Computed values

DFT (r2SCAN) run on hydrogen-terminated silicon (111) surface (one H per topmost atom) after uptake of 1.7 HF per square nanometer, recoil ejection of Si from the surface, kick along the outward normal to the Si atom and not to its ligands, which has 1 Si-Si, 2 Si-F and 1 Si-H bonds to the surface or its ligands and lies 0.65 Å below the highest atom, 1.15 nm² cell at 0 K finished: length of its Si-Si bond to the surface or its ligands (before the kick) = 2.33 Å, mean length of its Si-F bonds to the surface or its ligands (before the kick) = 1.6 Å, length of its Si-H bond to the surface or its ligands (before the kick) = 1.48 Å, mean Bader charge on the bonded F neighbors before the kick = -0.85 e, mean Bader charge on the bonded H neighbors before the kick = -0.62 e